Computed values

crystal & symmetry & theory & result \\
\hline
TiMoHfC3 & P3m1 & optB88-vdW & N(E) within ~0.4 eV of EF 0.373 states/eV per atom \\
ZrTiAl2 & P4/mmm & WC & N(E) within ~0.4 eV of EF 0.816 states/eV per atom \\
ZrTaC₂ & P-6, No. 174 & WC & N(E) within ~0.4 eV of EF 0.615 states/eV per atom \\
TiAuIn2 & P4/mmm & WC & N(E) within ~0.4 eV of EF 0.563 states/eV per atom \\
PtAg & Fddd & PBEsol & N(E) within ~0.4 eV of EF 0.848 states/eV per atom; highest Gamma-point phonon wavenumber of the calculated cell 200.9 1/cm \\
InAgSc & Pm, No. 6 & HISS & N(E) within ~0.4 eV of EF 0.506 states/eV per atom \\
Ti3Ir2Ga3 & P-62m & PBEsol & N(E) within ~0.4 eV of EF 0.515 states/eV per atom \\
AuPt₅ & P2/m, No. 10 & HSE06 & N(E) within ~0.4 eV of EF 0.808 states/eV per atom \\